CsGaC2S6 (R-3); PBEsol (remark: doubtful); orientationally averaged electronic relative permittivity εr,∞: 6.182; zero-frequency electronic refractive index (directional average): 2.486
SiCO4 (P1); N12; orientationally averaged electronic relative permittivity εr,∞: 2.406; zero-frequency electronic refractive index (directional average): 1.551
MgCdZnTeO6 (R3); PBEsol+U; orientationally averaged electronic relative permittivity εr,∞: 4.129; zero-frequency electronic refractive index (directional average): 2.032; double refraction (ne − no): -0.049
Cs2Be2Br3Cl3 (P1); r2SCAN; orientationally averaged electronic relative permittivity εr,∞: 2.599; zero-frequency electronic refractive index (directional average): 1.612
ordered Hf0.5Zr0.5O2 (Pc); PBEsol; orientationally averaged electronic relative permittivity εr,∞: 5.129; zero-frequency electronic refractive index (directional average): 2.265
SrZrP2O8 (C2/m), lattice fixed to that of SrZrAs2O8; r2SCAN+D3(BJ)-ATM; orientationally averaged electronic relative permittivity εr,∞: 2.871; zero-frequency electronic refractive index (directional average): 1.694
BeCuGaSe3 (Cm); PBEsol (remark: doubtful); orientationally averaged electronic relative permittivity εr,∞: 9.145; zero-frequency electronic refractive index (directional average): 3.024
BaTiP2S8 (P-3), +4.5% biaxial strain in the (0001) plane, other dimensions held; PBEsol (remark: doubtful); orientationally averaged electronic relative permittivity εr,∞: 10.38; zero-frequency electronic refractive index (directional average): 3.221
SrSnSe2 (R-3m); PBEsol (remark: doubtful); orientationally averaged electronic relative permittivity εr,∞: 9.543; average lattice thermal conductivity at room temperature: 1.974 W/m·K; basal-plane (⊥ c) lattice thermal conductivity at room temperature: 1.876 W/m·K; lattice thermal conductivity in the c direction at room temperature: 2.170 W/m·K; lattice thermal conductivity (κxx + κyy + κzz)/3 at room temperature with one isotope per element: 1.989 W/m·K; zero-frequency electronic refractive index (directional average): 3.089
Cs2RbWO3F3 (R3); PBEsol (remark: doubtful: the cells may differ in a second way, such as a distortion that only some of them made, so their differences needn't come from the stated change); orientationally averaged electronic relative permittivity εr,∞: 2.728
CdSnO3 (R3c); PBEsol (remark: doubtful); orientationally averaged electronic relative permittivity εr,∞: 5.307; zero-frequency electronic refractive index (directional average): 2.304
LiAlTe2 (I4/mcm); SG4 (remark: doubtful); orientationally averaged electronic relative permittivity εr,∞: 10.30; zero-frequency electronic refractive index (directional average): 3.209
AlPOTe3 (P1); PBEsol (remark: doubtful); orientationally averaged electronic relative permittivity εr,∞: 10.31; zero-frequency electronic refractive index (directional average): 3.211
Ba3Sr3SSe3Te2 (Cm); r2SCAN; orientationally averaged electronic relative permittivity εr,∞: 4.919; zero-frequency electronic refractive index (directional average): 2.218
Ba3In2As4 (C2/c); r2SCAN (remark: doubtful); orientationally averaged electronic relative permittivity εr,∞: 9.351; zero-frequency electronic refractive index (directional average): 3.058
RbTaF6 (Fm-3m), +2% uniaxial strain along [111]; r2SCAN; orientationally averaged electronic relative permittivity εr,∞: 1.655; zero-frequency electronic refractive index (directional average): 1.287; double refraction (ne − no): 0.002